Calculated properties

PBEsol + non-self-consistent spin-orbit coupling on rescaled r2SCAN geometries predicts that a free-standing 0.59 nm thick (101) film of WSi2 in I4/mmm (6 atomic layers, both faces Si-terminated and cut 0.99 Å above the next W layer, 300 K, current along [1-1-1]) (remark: not checked against measurements) has a ballistic conductance per width of 5.31 G₀/nm, a ballistic conductance per cross-sectional area of 0.693 ×10¹⁵ S/m², a ratio to the bulk's ballistic conductance per area of 4.23 and a ratio to the bulk's conductivity (at the same constant relaxation time) of 1.92.